Computed values

reaction tmm* → CH2C(CH)CH2* + H* on Ru(10-11), tmm: trimethylenemethane by harmonic transition-state theory on r2SCAN+rVV10//rev-vdW-DF2 (remark: the same calculation in rev-vdW-DF2 missed its lab check on barriers) => decadic logarithm of the forward rate coefficient in s⁻¹ at 200 °C 9.0, decadic logarithm of the forward rate coefficient in s⁻¹ at 300 °C 9.7, decadic logarithm of the forward rate coefficient in s⁻¹ at 400 °C 10.3, log10 of the reverse rate constant in s⁻¹ at 300 °C, per site at unit coverages 6.9